Calculations on strontium imide (SrNH) [Pnma, orthorhombic] with r2SCAN+rVV10 yield a net moment of 0.00 μB per atom. With r²SCAN, we obtain for Au2CTi2 [P-3m1, trigonal] a net moment of 0.00 μB per atom. With r2SCAN+rVV10, we obtain for Ag5Ga5S4Te6 [C222, orthorhombic] a net moment of 0.00 μB per atom. With r²SCAN, we obtain for GaIrSn [P4/nmm, tetragonal] a net moment of 0.00 μB per atom. With r²SCAN, we obtain for neptunium trioxide (NpO3) [R-3c, rhombohedral] a net moment of 0.00 μB per atom. With r²SCAN, we obtain for NbPRh [Pnma, orthorhombic] a net moment of 0.00 μB per atom. With r2SCAN+rVV10, we obtain for Bi2Nb3Rh2 [I4/mmm, tetragonal] a net moment of 0.00 μB per atom. Calculations on Al4CaNiSi2 [P-3m1, trigonal] with r²SCAN yield a net moment of 0.00 μB per atom. With r²SCAN, we obtain for LaYF6 [P-6] a net moment of 0.00 μB per atom. With r²SCAN, we obtain for Ca3Ge4Sc [Pmm2, orthorhombic] a net moment of 0.00 μB per atom. With r2SCAN+rVV10, we obtain for ZrTe3 [P21/m] a net moment of 0.00 μB per atom. Calculations on CaF8Nd8S9 [P4/nmm, tetragonal] with r²SCAN (remark: 4f moments left out) yield a net moment of 0.00 μB per atom.